Within LDA, hexagonal MgCoMn<sub>3</sub>O<sub>8</sub> in #186 (remark: not the ground state; doubtful: it includes the strain energy of another functional's geometry) is found to have an excess enthalpy over a mechanical mixture of P63mc Mg<sub>2</sub>Mn<sub>3</sub>O<sub>8</sub> and P63mc Co<sub>2</sub>Mn<sub>3</sub>O<sub>8</sub> of 48.93 meV/atom.